First-principles data

low-density amorphous structure of InGaZnO4 at 5.53 grams per cubic centimetre, H atom (neighbours Zn at 1.62 Å (which has 3 O), Zn at 1.69 Å (3 O); nearest O at 2.75 and 2.84 Å) at an O vacancy holding one H (charge 0; as H on metal; the missing O was bonded to 1 In and 2 Zn; nearest metals Zn at 1.3 Å, Zn at 2.1 Å, In at 2.1 Å, Ga at 3.1 Å and Zn at 3.7 Å) by HSE06 on r²SCAN geometries (remark: a learned potential made the glass; it may ionize in a larger cell; this form is never the stable one in HSE06) -> s contribution to the local spin moment in the PAW sphere 0.023 electrons